Calculated properties

NbMoSSe3 in P3m1 was studied in GFN1-xTB (tight binding) (remark: doubtful: it relaxed to a cell whose proportions differ from the given one's by over 8%), where its electronic DOS in a window of about ±0.4 eV centered on the Fermi energy equals 0.586 states/eV per atom. Within r2SCAN, Co1 Ni3 Si8 in C2/m, monoclinic is found to have an electronic DOS in a window of about ±0.4 eV centered on the Fermi energy of 0.162 states/eV per atom. Within LDA, Co3 Ru1 Si8 in R-3m, rhombohedral (+2.4% [1-100] uniaxial strain) is found to have an electronic DOS in a window of about ±0.4 eV centered on the Fermi energy of 0.381 states/eV per atom. Mo3 S8 Sn1 in Imm2, orthorhombic ((010)-plane biaxial strain: +1.5%) was studied in PBE+D3(BJ), where its electronic DOS in a window of about ±0.4 eV centered on the Fermi energy equals 0.220 states/eV per atom, its strain energy per atom equals 5.568 meV/atom and its average in-plane stress (tensile positive) equals 3.113 GPa. Within PBEsol, Cr1 Hf2 N3 in C2/m, monoclinic (C2/m-ordered) is found to have an electronic DOS in a window of about ±0.4 eV centered on the Fermi energy of 0.356 states/eV per atom, a spin polarization P close to the Fermi level of -34.26 %, a largest atomic spin magnetic moment of 1.428 μB and a relative energy E<sub>rel</sub> (reference: C2/c ordering) of 7.032 meV/atom. Within PBE, Mo7 N8 W1 in Cm, monoclinic ((010)-plane biaxial strain: +3%) is found to have an electronic DOS in a window of about ±0.4 eV centered on the Fermi energy of 0.463 states/eV per atom, a strain energy per atom of 38.24 meV/atom and an average in-plane stress (tensile positive) of 19.21 GPa. HfSi (hafnium monosilicide) in Cmmm, orthorhombic (Amm2 symmetry before relaxation) was studied in AM05, where its electronic DOS in a window of about ±0.4 eV centered on the Fermi energy equals 0.521 states/eV per atom. O9 Ru2 Sr3 Ti1 in Cmmm, orthorhombic was studied in PBE, where its electronic DOS in a window of about ±0.4 eV centered on the Fermi energy equals 0.342 states/eV per atom, its spin polarization P close to the Fermi level equals -21.69 % and its largest atomic spin magnetic moment equals 1.263 μB.